Calculated properties

[r²SCAN] Ti6CN5 [P-1], neutral vacancy on the Ti sublattice (next to 2 C and 4 N), supercell size: 24 atoms, reference: pure elements: E_f = 4.6 eV
[PBE+D3(BJ)] GaInN2 [P3m1], neutral vacancy on the In sublattice, supercell size: 36 atoms, reference: pure elements (remark: doubtful: it includes the strain energy of another functional's geometry): E_f = 5.7 eV